DFT results

When an O vacancy in a stack of amorphous HfO2 between TiN(001) electrodes (7.0 Å from the electrode's outer plane at interface 1, in the amorphous HfO2, at a site bonded to 3 Hf, 8.6×10¹³ per cm²) is calculated with HSE06 (remark: one site in one model), the charge state adopted at the electrode's Fermi energy is 0.00 e, the electrons donated by the defect to the electrode (Bader) is 0.01 and the nearest Hf-Hf distance spanning the vacancy is 3.29 Å.
When N on O's site in a stack of monoclinic HfO2(010) between Mo(110) electrodes (9.7 Å from the electrode's outer plane at interface 1, in the monoclinic HfO2, at a site bonded to 3 Hf, 9.4×10¹³ per cm²) is calculated with HSE06 (remark: one site in one model), the charge state adopted at the electrode's Fermi energy is -1 e, the electrons donated by the defect to the electrode (Bader) is -0.27, the shortest interatomic distance from the N atom to a bonded neighbor, Hf is 1.99 Å and the Bader charge on N is -1.70 e.